Task: estimate the HSE06 result for BaAg2SiO4 (space group I-42m).
Answer: calculated direct band gap 3.18 eV, calculated density 6.24 g cm⁻³ and energy relative to the most stable decomposition products 82 meV per atom

Q: What does HSE06 give for orthorhombic LiAgO₂ (space group Imm2)?
A: The calculated energy gap is 2.01 eV.

Q: What does PBE give for RbNpO4 (space group Amm2)?
A: The calculated density is 5.47 g cm⁻³, the energy relative to the most stable decomposition products is -53 meV per atom and the atomization energy per atom is 5.52 eV/atom.

Q: What does r2SCAN give for tetragonal Cs₂TlF₅ (space group P4/mmm)?
A: The volume is 24.4 Å³/atom.

Q: What does r2SCAN+U give for tetragonal FeBrF₂ (space group P4/nmm)?
A: The ΔHf is -1.90 eV/atom.

Task: estimate the r2SCANh result for orthorhombic K₃Mg₄Se₄Br₃ (space group Cmc2₁).
Answer: calculated energy gap 3.93 eV

Q: What does r2SCAN give for monoclinic ordered Rb₁.₅K₀.₅O (space group P2₁/m)?
A: The net magnetization is 0.00 μ_B/atom.

Q: What does an optimally tuned hybrid with spin-orbit coupling give for monoclinic KIn(CN₂)₂ (space group C2/m)?
A: The calculated energy gap is 4.87 eV.

Q: What does r2SCAN+rVV10 give for KGd2CuSe4 (space group Cmcm)?
A: The ΔHf is -1.74 eV/atom.

Task: estimate the r2SCAN result for Sc3Nb2Si4 (space group P21/c).
Answer: calculated density 4.61 g cm⁻³, energy relative to the most stable decomposition products 38 meV per atom, atomization energy per atom 5.67 eV/atom and total density of states (TDOS) at EF 0.59 per eV per atom

Task: estimate the r2SCAN result for tetragonal Ga₄SiTe₄ (space group I4̄).
Answer: volume 29.0 Å³/atom

Q: What does HSE06 give for monoclinic CoSeCl (space group C2/m)?
A: The calculated energy gap is 2.14 eV.

Q: What does r2SCAN give for monoclinic KMgGeS₃ (space group Cm)?
A: The calculated energy gap is 2.91 eV.

Q: What does r2SCAN give for rhombohedral Li₄MnO₃ (space group R3̄m)?
A: The volume is 8.7 Å³/atom.

Task: estimate the HSE06, of the electrons alone, at long wavelengths result for rhombohedral MgAl₂O(BO₃)₂ (space group R3̄c).
Answer: refractive index 1.540 and birefringence 0.070

Task: estimate the PBE result for Co2VSi (space group Fm-3m).
Answer: ΔHf -0.43 eV/atom